Calculated properties

formula	space group	system	functional	result
Hf3 N7 Nb1 Zr3	Cm, monoclinic	-	r2SCAN meta-GGA	lattice parameter a 5.556 angstrom; b-axis lattice constant 3.207 angstrom; c lattice constant 18.41 angstrom
Ba1 Cu3 O4	Cmmm, orthorhombic	substitutional silicon on the copper site (site 1 of 2), 1 in 12	r2SCAN meta-GGA	lattice parameter a 5.553 angstrom; b-axis lattice constant 10.97 angstrom; c lattice constant 3.948 angstrom; average distance from the dopant site to its 4 nearest neighbors 1.699 angstrom; relative change in volume per atom 0.634 %
Al2 As3 In6 P5	P1, triclinic	substitutional nitrogen on the phosphorus site (site 3 of 5), 1 in 10	r2SCAN meta-GGA	lattice parameter a 4.104 angstrom; b-axis lattice constant 7.113 angstrom; c lattice constant 14.24 angstrom; average distance from the dopant site to its 4 nearest neighbors 2.231 angstrom; relative change in volume per atom -3.047 %
B1 magnesium selenide	-	substitutional tellurium on the magnesium site, 1 in 27	HSE06 hybrid DFT	lattice parameter a 5.503 angstrom; average distance from the dopant site to its 6 nearest neighbors 2.907 angstrom; relative change in volume per atom 2.047 %
Ga5 Mn2 Ti1	I4/mmm, tetragonal	-	GGA-PBEsol	lattice parameter a 3.813 angstrom; c lattice constant 15.29 angstrom; theoretical density 7.564 g/cm³; average nearest-neighbor distance 2.562 angstrom; shortest interatomic contact 2.518 angstrom
Zn3Ga2Si3N8	Cmm2	Sb substituting for Zn (4-fold site), 1 in 6	r2SCAN meta-GGA	lattice parameter a 6.199 angstrom; b-axis lattice constant 6.220 angstrom; c lattice constant 9.230 angstrom; average distance from the dopant site to its 4 nearest neighbors 2.373 angstrom; relative change in volume per atom 3.743 %
Ag1 Sc1 Se2	R3m, rhombohedral	-	r2SCAN meta-GGA	lattice parameter a 3.925 angstrom; c lattice constant 21.40 angstrom
Ca3 O1 Si1	Imma, orthorhombic	substitutional chromium on the calcium site (10-fold site), 4.17% Cr	r2SCAN meta-GGA	lattice parameter a 6.601 angstrom; b-axis lattice constant 9.386 angstrom; c lattice constant 6.602 angstrom; average distance from the dopant site to its 2 nearest neighbors 2.149 angstrom; relative change in volume per atom -1.384 %